Simulation summary

We ran r²SCAN+U on Co3Al2Si3O12 (space group Ia-3d) (remark: without LO-TO splitting) and found that its ω_max(Γ) is 1039 cm-1.
When magnesium zinc selenide (MgZnSe2) (space group Pmn2_1) is calculated with r²SCAN and r²SCAN+rVV10 (remark: signs depend on the cell's orientation), the r13 (ionic) is 0.11 pm/V, the r51 (ionic) is -0.11 pm/V, the r23 (ionic) is 0.13 pm/V, the r42 (ionic) is 0.15 pm/V and the r33 (ionic) is -0.02 pm/V.
We ran r2SCAN on scandium nickel silicide (ScNi2Si3) (space group I4/mmm) and found that its avg. on-site spring constant k of Sc is 102 N/m, its avg. on-site spring constant k of Ni is 193 N/m and its avg. on-site spring constant k of Si is 182 N/m.
When mobile holes (h⁺) in SrAlSi5O2N7 (space group P1) is calculated with HSE06 + spin-orbit coupling, the S (300 K, doping 1e+18 cm⁻³) is 598 uV/K, the S (300 K, doping 1e+19 cm⁻³) is 401 uV/K, the S (300 K, doping 1e+20 cm⁻³) is 211 uV/K and the S (300 K, doping 1e+21 cm⁻³) is 69 uV/K.
When trichromium silicide (space group Pm-3n) is calculated with r2SCAN, the 1D u_rms(Cr) at 0 K is 0.036 Å and the 1D u_rms(Si) at 0 K is 0.043 Å.
When orthorhombic palladium diselenide (space group Pbca) (evaluated at temperature T = 600 K) is calculated with r²SCAN+rVV10, the median group velocity of heat-carrying phonons along the direction of highest thermal conductivity is 2.0 km s⁻¹ and the median phonon lifetime (heat-carrying modes, κ_max direction) is 7.2 ps.
We ran r²SCAN+U on double perovskite Ba2NiMoO6 (space group Fm-3m) (evaluated at temperature T = 600 K) and found that its frequency at 50% cumulative lattice thermal conductivity is 75 cm-1 and its frequency at 90% cumulative lattice thermal conductivity is 243 cm-1.
When TmNbO4 (space group C2/c) is calculated with r2SCAN, the position of the strongest infrared absorption band is 585 cm-1, the band strength A of the most intense IR absorption is 1490 km/mol, the total infrared absorption intensity is 6378 km/mol and the ωLO,max is 846 cm-1.
We ran r²SCAN + spin-orbit coupling on mobile holes (h⁺) in tolovkite (IrSbS) (space group P2_13) and found that its S (300 K, doping 1e+18 cm⁻³) is 560 uV/K, its S (300 K, doping 1e+19 cm⁻³) is 363 uV/K, its S (300 K, doping 1e+20 cm⁻³) is 179 uV/K and its S (300 K, doping 1e+21 cm⁻³) is 53 uV/K.
When SrCuO2(O2) (space group P-1) is calculated with r2SCAN, the RMS atomic displacement (O, a axis, 298 K) is 0.108 Å, the root mean square displacement (RMSD) of O along the crystallographic b axis at 298 K is 0.108 Å and the root-mean-square displacement of oxygen along the c axis at 298 K is 0.122 Å.
We ran r²SCAN + spin-orbit coupling on palladium disulfide (space group C2/m) (remark: The undoped crystal's own electrons and holes change the coefficient by 10 μV/K or more up to 10¹⁹ per cm³ at 300 K, up to 10²⁰ at 600 K and up to 10²⁰ at 900 K, and the second set's often at heavier doping and lower temperature too. Those values, of which some even have their sign reversed, hang on the gap, and on giving electrons and holes the same relaxation time. r2SCAN usually makes a gap too narrow. HSE06 gives these bands a gap of 0.84 eV) and found that its thermopower of the undoped material at 300 K assuming DOS-proportional scattering is -181 uV/K, its thermopower of the undoped material at 600 K assuming DOS-proportional scattering is -60 uV/K and its thermopower of the undoped material at 900 K assuming DOS-proportional scattering is -26 uV/K.
When La4N2SeS2 (space group C2/m) is calculated with HSE06, the clamped-ion dielectric permittivity ε(∞) is 6.04, the real part of the refractive index is 2.46, the double refraction is 0.141, the R (below Eg) is 0.178 and the electronic polarizability αe is 33.5 Å³ per formula unit.